{"compound": "AgCuTlInTe4", "space_group": "I-4, No. 82", "method": "LDA", "formation energy per atom [eV/atom]": -0.15}
{"compound": "MgAgGaSe2S", "space_group": "P1, No. 1", "method": "LDA", "remark": "doubtful: it includes the strain energy of another functional's geometry", "formation energy per atom [eV/atom]": -0.71}
{"compound": "Sr2Ca2Cd2P2BiSb", "space_group": "Cm, No. 8", "method": "AM05", "remark": "doubtful: it includes the strain energy of another functional's geometry", "formation energy per atom [eV/atom]": -0.84}
{"compound": "Ba2Zn3Sn", "space_group": "Pmm2, No. 25", "method": "GGA-PBEsol", "formation energy per atom [eV/atom]": -0.32}
{"compound": "Mg3GeN", "space_group": "Pm-3m, No. 221", "method": "r²SCAN+SOC", "formation energy per atom [eV/atom]": -0.52}
{"compound": "Pt5Cu", "space_group": "Cmmm, No. 65", "method": "r²SCAN+SOC", "remark": "doubtful: it includes the strain energy of another functional's geometry", "formation energy per atom [eV/atom]": -0.08}
{"compound": "EuPtAgGe2", "space_group": "I-4m2, No. 119", "method": "SevenNet-0 (machine-learned potential)", "remark": "not the ground state", "formation energy per atom [eV/atom]": -0.59}
{"compound": "AgSnGaF6", "space_group": "P312, No. 149", "method": "HSE", "remark": "doubtful: it includes the strain energy of another functional's geometry", "formation energy per atom [eV/atom]": -2.21}
{"compound": "CdAlSbS", "space_group": "R3m, No. 160", "method": "GGA-PBEsol", "formation energy per atom [eV/atom]": -0.41}
{"compound": "Bi2InSbSe6", "space_group": "Pm, No. 6", "method": "GGA-PBEsol", "formation energy per atom [eV/atom]": -0.35}
{"compound": "Na2PdS2", "space_group": "Immm, No. 71", "method": "r²SCAN", "formation energy per atom [eV/atom]": -1.00}
{"compound": "ReNb2S2Se4", "space_group": "P3m1", "method": "HSE", "remark": "doubtful: it includes the strain energy of another functional's geometry", "formation energy per atom [eV/atom]": -0.68}
{"compound": "CaMgRh2N2", "space_group": "Fmmm", "method": "LDA", "remark": "doubtful: it includes the strain energy of another functional's geometry", "formation energy per atom [eV/atom]": -0.62}
{"compound": "La2CdCu", "space_group": "P4/mmm", "method": "r²SCAN+SOC", "formation energy per atom [eV/atom]": -0.24}
{"compound": "Cs3RbPb4I12", "space_group": "Pm, No. 6", "method": "r²SCAN", "formation energy per atom [eV/atom]": -1.35}
{"compound": "LiAlS2", "space_group": "R-3m", "method": "r²SCAN", "formation energy per atom [eV/atom]": -1.23}
{"compound": "Hg3S2Se", "space_group": "Imm2, No. 44", "method": "HSE", "formation energy per atom [eV/atom]": -0.27}
{"compound": "Ga2Al2N3As", "space_group": "Cmm2, No. 35", "method": "LDA", "formation energy per atom [eV/atom]": -0.68}
{"compound": "SnVS3Se", "space_group": "P3m1, No. 156", "method": "rVV10", "formation energy per atom [eV/atom]": -0.43}
{"compound": "ZrVGa", "space_group": "I4/mmm, No. 139", "method": "HSE", "formation energy per atom [eV/atom]": -0.45}
{"compound": "Al2NP", "space_group": "R3m", "method": "r²SCAN+D3(BJ)", "formation energy per atom [eV/atom]": -0.84}
{"compound": "NbCu3", "space_group": "P63/mmc", "method": "WC", "remark": "doubtful: it includes the strain energy of another functional's geometry", "formation energy per atom [eV/atom]": 0.15}
{"compound": "Li2PbGeSe2S2", "space_group": "Fmm2, No. 42", "method": "AM05", "formation energy per atom [eV/atom]": -0.74}
{"compound": "TaRhPtCu", "space_group": "F-43m", "method": "OFR2", "formation energy per atom [eV/atom]": -0.41}
{"compound": "Li2SrSnTe2Se2", "space_group": "Fmm2, No. 42", "method": "GGA-PBEsol", "formation energy per atom [eV/atom]": -0.98}
{"compound": "In4C2SSe", "space_group": "I-4", "method": "HSE", "remark": "doubtful: it includes the strain energy of another functional's geometry", "formation energy per atom [eV/atom]": 0.11}
{"compound": "TaWAl", "space_group": "Fmm2, No. 42", "method": "SOGGA", "formation energy per atom [eV/atom]": -0.06}
{"compound": "HfV3C4", "space_group": "Pmm2, No. 25", "method": "r²SCAN", "formation energy per atom [eV/atom]": -0.14}
{"compound": "TaPt", "space_group": "P4/nmm", "method": "HSE", "formation energy per atom [eV/atom]": -0.78}
{"compound": "GaAlPSb", "space_group": "Pmc21", "method": "r²SCAN", "formation energy per atom [eV/atom]": -0.38}
{"compound": "Zn2SeS", "space_group": "R3m", "method": "HSE", "remark": "doubtful: the cell may not be fully relaxed", "formation energy per atom [eV/atom]": -0.47}
{"compound": "AgNiSn", "space_group": "P4/nmm, No. 129", "method": "HSE", "remark": "doubtful: it includes the strain energy of another functional's geometry", "formation energy per atom [eV/atom]": -0.01}